Relaxed structures from a DFT study of Mg at the Σ3 (112)[1-10] symmetric tilt grain boundary in fcc Ir

They can include metastable forms and reference structures, such as a clean host or a free molecule. Learned potentials proposed many of the starting structures, and made any amorphous part.

A slab (Ir127Mg), relaxed in r2SCAN with the first 16 atoms held:
128
Lattice="5.4376 6.6597 0 -5.4376 6.6597 0 0 0 37.24" pbc="T T F"
Ir -2.042 2.775 17.245
Ir 0.677 2.776 17.245
Ir -2.042 9.435 17.245
Ir 0.677 9.435 17.245
Ir -3.402 4.942 18.081
Ir -0.683 4.942 18.081
Ir 2.036 4.942 18.081
Ir -0.683 11.602 18.081
Ir -0.683 1.612 19.157
Ir -3.402 8.273 19.157
Ir -0.683 8.272 19.157
Ir 2.036 8.272 19.157
Ir -4.761 6.105 19.993
Ir -2.042 6.105 19.993
Ir 0.677 6.106 19.993
Ir 3.396 6.105 19.993
Ir -2.045 5.099 6.495
Ir 0.674 5.099 6.495
Ir 3.393 5.099 6.495
Ir 0.674 11.758 6.495
Ir -3.404 7.229 7.211
Ir -0.685 7.229 7.211
Ir 2.033 7.229 7.211
Ir 4.752 7.229 7.211
Ir -2.045 2.769 7.836
Ir 0.674 2.769 7.837
Ir -2.045 9.428 7.837
Ir 0.674 9.428 7.837
Ir -3.405 4.985 8.716
Ir -0.686 4.985 8.716
Ir 2.032 4.985 8.716
Ir -0.686 11.645 8.716
Ir -4.764 7.242 9.529
Ir -2.045 7.242 9.529
Ir 0.674 7.243 9.529
Ir 3.392 7.242 9.529
Ir -0.685 2.787 10.232
Ir 2.033 2.787 10.232
Ir -0.685 9.447 10.232
Ir 2.034 9.447 10.232
Ir -2.044 4.992 11.042
Ir 0.675 4.992 11.042
Ir 3.394 4.992 11.042
Ir 0.675 11.652 11.042
Ir -3.403 7.212 11.854
Ir -0.685 7.212 11.854
Ir 2.035 7.212 11.854
Ir 4.753 7.211 11.854
Ir -2.043 2.788 12.585
Ir 0.676 2.788 12.585
Ir -2.043 9.448 12.585
Ir 0.676 9.448 12.585
Ir -3.404 5.007 13.41
Ir -0.685 5.007 13.409
Ir 2.034 5.007 13.409
Ir -0.685 11.666 13.409
Ir -4.761 7.215 14.217
Ir -2.042 7.216 14.217
Ir 0.676 7.215 14.217
Ir 3.395 7.215 14.217
Ir -0.683 2.772 14.917
Ir 2.036 2.772 14.917
Ir -0.684 9.431 14.917
Ir 2.035 9.431 14.917
Ir -2.042 5.004 15.782
Ir 0.677 5.003 15.782
Ir 3.396 5.003 15.782
Ir 0.677 11.663 15.782
Ir -3.402 7.197 16.61
Ir -0.683 7.196 16.61
Ir 2.036 7.197 16.609
Ir 4.755 7.197 16.609
Ir -0.682 3.866 20.63
Ir 2.038 3.867 20.628
Ir -0.684 10.526 20.628
Ir 2.036 10.526 20.63
Ir 0.678 1.672 21.456
Ir -2.042 8.333 21.456
Ir 0.677 8.331 21.456
Ir 3.396 8.333 21.463
Ir -3.402 6.101 22.319
Ir -0.684 6.101 22.319
Ir 2.037 6.103 22.319
Ir 4.753 6.102 22.319
Ir -2.042 3.884 23.02
Ir 0.677 3.886 23.019
Ir -2.042 10.541 23.018
Ir 0.676 10.546 23.019
Ir -0.678 1.674 23.839
Ir -3.399 8.336 23.831
Ir -0.689 8.336 23.831
Ir 2.028 8.334 23.839
Ir -4.763 6.115 24.649
Ir 0.677 6.114 24.65
Ir -2.043 6.12 24.655
Ir 3.395 6.116 24.653
Ir -0.68 3.885 25.375
Ir 2.038 3.879 25.386
Ir -0.687 10.539 25.386
Ir 2.03 10.545 25.375
Ir 0.673 1.661 26.184
Ir -2.044 8.327 26.203
Ir 0.676 8.321 26.184
Ir 3.394 8.33 26.206
Ir -3.405 6.122 27.003
Ir -0.685 6.122 27.002
Ir 2.033 6.116 27.004
Ir 4.754 6.117 27.004
Ir -2.044 3.904 27.691
Ir 0.678 3.907 27.704
Ir -2.045 10.555 27.744
Ir 0.669 10.567 27.704
Ir -0.674 1.668 28.5
Ir 2.021 8.328 28.5
Ir -3.386 8.31 28.564
Ir -0.702 8.309 28.561
Ir -2.045 6.077 29.34
Ir -4.752 6.123 29.399
Ir 0.665 6.122 29.398
Ir 3.393 6.095 29.409
Ir -0.67 3.918 30.014
Ir 2.024 3.919 30.018
Ir -0.676 10.579 30.017
Ir 2.02 10.577 30.013
Ir 0.577 1.769 30.746
Ir 0.771 8.429 30.746
Ir 3.393 8.453 30.737
Mg -2.044 8.339 31.041

A slab (Ir127Mg), relaxed in r2SCAN with the first 16 atoms held:
128
Lattice="5.4376 6.6597 0 -5.4376 6.6597 0 0 0 37.24" pbc="T T F"
Ir -2.042 2.775 17.245
Ir 0.677 2.776 17.245
Ir -2.042 9.435 17.245
Ir 0.677 9.435 17.245
Ir -3.402 4.942 18.081
Ir -0.683 4.942 18.081
Ir 2.036 4.942 18.081
Ir -0.683 11.602 18.081
Ir -0.683 1.612 19.157
Ir -3.402 8.273 19.157
Ir -0.683 8.272 19.157
Ir 2.036 8.272 19.157
Ir -4.761 6.105 19.993
Ir -2.042 6.105 19.993
Ir 0.677 6.106 19.993
Ir 3.396 6.105 19.993
Ir -2.045 5.1 6.496
Ir 0.674 5.1 6.496
Ir 3.393 5.1 6.496
Ir 0.674 11.76 6.496
Ir -3.404 7.23 7.212
Ir -0.685 7.23 7.212
Ir 2.034 7.23 7.212
Ir 4.752 7.23 7.212
Ir -2.045 2.77 7.837
Ir 0.674 2.77 7.837
Ir -2.045 9.43 7.838
Ir 0.674 9.43 7.838
Ir -3.405 4.986 8.717
Ir -0.686 4.986 8.716
Ir 2.033 4.986 8.716
Ir -0.686 11.646 8.717
Ir -4.764 7.244 9.529
Ir -2.045 7.244 9.529
Ir 0.673 7.244 9.529
Ir 3.393 7.244 9.529
Ir -0.685 2.788 10.233
Ir 2.033 2.788 10.233
Ir -0.685 9.448 10.233
Ir 2.034 9.448 10.233
Ir -2.044 4.993 11.043
Ir 0.675 4.993 11.043
Ir 3.394 4.993 11.043
Ir 0.675 11.653 11.043
Ir -3.403 7.212 11.855
Ir -0.684 7.212 11.855
Ir 2.034 7.212 11.854
Ir 4.753 7.212 11.854
Ir -2.043 2.789 12.586
Ir 0.676 2.789 12.586
Ir -2.043 9.448 12.586
Ir 0.676 9.448 12.586
Ir -3.404 5.007 13.41
Ir -0.685 5.007 13.41
Ir 2.034 5.008 13.409
Ir -0.685 11.667 13.41
Ir -4.761 7.216 14.217
Ir -2.042 7.216 14.217
Ir 0.676 7.216 14.216
Ir 3.395 7.215 14.217
Ir -0.683 2.771 14.918
Ir 2.036 2.772 14.917
Ir -0.683 9.431 14.918
Ir 2.035 9.431 14.917
Ir -2.042 5.003 15.782
Ir 0.677 5.003 15.782
Ir 3.396 5.003 15.782
Ir 0.677 11.663 15.782
Ir -3.402 7.197 16.609
Ir -0.683 7.197 16.609
Ir 2.036 7.197 16.609
Ir 4.755 7.196 16.609
Ir -0.683 3.867 20.64
Ir 2.036 3.866 20.633
Ir -0.683 10.527 20.63
Ir 2.036 10.526 20.633
Ir 0.677 1.674 21.459
Ir -2.041 8.334 21.456
Ir 0.676 8.334 21.456
Ir 3.397 8.333 21.459
Ir -3.402 6.101 22.314
Ir -0.683 6.099 22.314
Ir 2.036 6.101 22.314
Ir 4.755 6.097 22.316
Ir -2.046 3.885 23.035
Ir 0.68 3.886 23.035
Ir -2.041 10.543 23.023
Ir 0.675 10.543 23.023
Ir -0.684 1.67 23.836
Ir -3.404 8.332 23.825
Ir -0.685 8.337 23.835
Ir 2.035 8.332 23.825
Ir -4.761 6.111 24.648
Ir -2.042 6.119 24.643
Ir 0.675 6.119 24.643
Ir 3.394 6.111 24.649
Ir -0.685 3.892 25.395
Ir 2.032 3.88 25.379
Ir -0.684 10.545 25.398
Ir 2.037 10.54 25.378
Ir 0.676 1.666 26.193
Ir -2.039 8.327 26.19
Ir 0.671 8.327 26.189
Ir 3.394 8.326 26.193
Ir -3.399 6.114 26.993
Ir -0.684 6.11 26.999
Ir 2.029 6.114 26.993
Ir 4.752 6.104 27.015
Ir -2.053 3.914 27.703
Ir 0.681 3.913 27.703
Ir -2.026 10.562 27.753
Ir 0.656 10.562 27.753
Ir -0.686 1.656 28.52
Ir -3.381 8.318 28.529
Ir -0.686 8.337 28.523
Ir 2.01 8.32 28.528
Ir -4.751 6.127 29.329
Ir 3.382 6.126 29.329
Ir -2.055 6.08 29.379
Ir 0.686 6.08 29.38
Ir -0.685 3.892 30.039
Ir 1.995 3.862 30.031
Ir 2.071 10.523 30.031
Mg -0.684 10.823 30.611
Ir -1.987 8.442 30.739
Ir 0.618 8.439 30.738
Ir 0.663 1.748 30.754
Ir 3.405 8.41 30.755

A slab (Ir127Mg), relaxed in r2SCAN with the first 16 atoms held:
128
Lattice="5.4376 6.6597 0 -5.4376 6.6597 0 0 0 37.24" pbc="T T F"
Ir -2.042 2.775 17.245
Ir 0.677 2.776 17.245
Ir -2.042 9.435 17.245
Ir 0.677 9.435 17.245
Ir -3.402 4.942 18.081
Ir -0.683 4.942 18.081
Ir 2.036 4.942 18.081
Ir -0.683 11.602 18.081
Ir -0.683 1.612 19.157
Ir -3.402 8.273 19.157
Ir -0.683 8.272 19.157
Ir 2.036 8.272 19.157
Ir -4.761 6.105 19.993
Ir -2.042 6.105 19.993
Ir 0.677 6.106 19.993
Ir 3.396 6.105 19.993
Ir -2.045 5.099 6.495
Ir 0.674 5.099 6.495
Ir 3.393 5.099 6.495
Ir 0.674 11.759 6.495
Ir -3.404 7.229 7.211
Ir -0.685 7.229 7.211
Ir 2.033 7.229 7.211
Ir 4.752 7.229 7.211
Ir -2.045 2.769 7.837
Ir 0.674 2.769 7.836
Ir -2.045 9.429 7.837
Ir 0.674 9.429 7.836
Ir -3.405 4.985 8.716
Ir -0.686 4.985 8.716
Ir 2.032 4.985 8.716
Ir -0.686 11.645 8.716
Ir -4.764 7.243 9.528
Ir -2.045 7.243 9.529
Ir 0.674 7.243 9.529
Ir 3.392 7.242 9.529
Ir -0.685 2.787 10.232
Ir 2.033 2.787 10.232
Ir -0.685 9.447 10.232
Ir 2.033 9.447 10.232
Ir -2.044 4.992 11.042
Ir 0.675 4.992 11.042
Ir 3.394 4.992 11.042
Ir 0.675 11.652 11.042
Ir -3.403 7.212 11.854
Ir -0.684 7.212 11.854
Ir 2.035 7.212 11.854
Ir 4.753 7.212 11.854
Ir -2.043 2.788 12.585
Ir 0.676 2.788 12.585
Ir -2.043 9.448 12.585
Ir 0.676 9.448 12.585
Ir -3.404 5.007 13.409
Ir -0.685 5.007 13.409
Ir 2.034 5.007 13.409
Ir -0.685 11.666 13.409
Ir -4.762 7.216 14.216
Ir -2.042 7.215 14.217
Ir 0.677 7.216 14.216
Ir 3.395 7.215 14.217
Ir -0.683 2.772 14.918
Ir 2.035 2.772 14.918
Ir -0.683 9.431 14.918
Ir 2.035 9.431 14.918
Ir -2.042 5.003 15.783
Ir 0.677 5.004 15.781
Ir 3.396 5.003 15.781
Ir 0.677 11.663 15.781
Ir -3.402 7.197 16.608
Ir -0.683 7.197 16.608
Ir 2.036 7.196 16.609
Ir 4.755 7.196 16.61
Ir -0.682 3.867 20.643
Ir 2.037 3.866 20.624
Ir -0.685 10.526 20.624
Ir 2.034 10.527 20.643
Ir 0.677 1.67 21.455
Ir -2.042 8.338 21.46
Ir 0.677 8.33 21.455
Ir 3.396 8.33 21.462
Ir -3.404 6.105 22.317
Ir -0.681 6.105 22.317
Ir 2.036 6.101 22.323
Ir 4.753 6.101 22.323
Ir -2.043 3.893 23.028
Ir 0.665 3.886 23.006
Ir -2.043 10.548 23.028
Ir 0.686 10.545 23.007
Ir -0.684 1.676 23.833
Ir -3.4 8.339 23.827
Ir -0.689 8.339 23.827
Ir 2.033 8.335 23.833
Ir -2.042 6.105 24.644
Ir -4.764 6.123 24.66
Ir 0.679 6.123 24.659
Ir 3.394 6.099 24.675
Ir -0.683 3.884 25.387
Ir 2.018 3.879 25.373
Ir -0.668 10.537 25.373
Ir 2.033 10.544 25.387
Ir 0.694 1.688 26.193
Ir -2.044 8.32 26.182
Ir 0.657 8.348 26.193
Ir 3.393 8.319 26.198
Ir -3.404 6.126 27.002
Ir -0.685 6.126 27.002
Ir 2.031 6.123 27.01
Ir 4.755 6.123 27.01
Ir -2.044 3.913 27.707
Ir 0.651 3.926 27.726
Mg -2.045 10.554 27.728
Ir 0.696 10.585 27.725
Ir -0.686 1.656 28.524
Ir -3.41 8.316 28.523
Ir -0.682 8.316 28.523
Ir 2.032 8.315 28.525
Ir -4.775 6.09 29.388
Ir -2.043 6.093 29.387
Ir 0.689 6.09 29.389
Ir 3.395 6.094 29.438
Ir -0.691 3.896 30.034
Ir 2.046 3.909 30.022
Ir -0.698 10.568 30.022
Ir 2.038 10.556 30.035
Ir 0.68 1.767 30.744
Ir -2.044 8.428 30.73
Ir 0.669 8.426 30.744
Ir 3.394 8.446 30.739
